a-InGaZnO4, O atom (bonded to 2 Ga and 1 Zn at 1.81 to 1.94 Å), defect-free quenched configuration #7 by HSE06 on r2SCAN geometries (remark: such values missed their lab check; a learned potential made the glass) → C_Q(¹⁷O) 4.87 MHz